r2SCAN predicts that LiScZr4Pt4Sn5 [R3m] has a density of 9.22 g/cm³ and a cohesive energy of 5.47 eV/atom.
HSE06 gives cubic TaNS [#198] a volume of 14.1 Å³ per atom.
AMSET without the carriers' screening of phonons (r2SCAN's bands fitted to HSE06's, with spin-orbit coupling) predicts that tetragonal ordered Mg$_{0.2}$Cd$_{0.8}$Te [#119] has a mobility of electrons at 600 K by AMSET of 169 cm²/(V s), a peak power factor with electrons at 600 K by AMSET of 4.2 μW/(cm K²), a Seebeck coefficient with 10¹⁹ electrons per cm³ at 600 K by AMSET of -145 μV/K, a peak figure of merit with electrons at 600 K for an assumed lattice of 0.21, a mobility of electrons at 600 K by AMSET along the second-best axis of 175 cm²/(V s) and a rate at which polar phonons scatter electrons in the pure crystal at 600 K of 72.7 per ps.
phonons at Γ and the response to a field (r2SCAN) predicts that triclinic ScTeS [#2] (temperature: 600, bands: hse06, carriers: holes, doping: 19) has a static permittivity, as AMSET was given it of 20.0 and a polar phonon's effective energy of 33 meV.